formula; space group; theory; mixing energy relative to YAs and LaAs in the Fm-3m structure [meV atom⁻¹]
LaY3As4 (lanthanum yttrium arsenide); No. 221; DFT-LDA; 42.84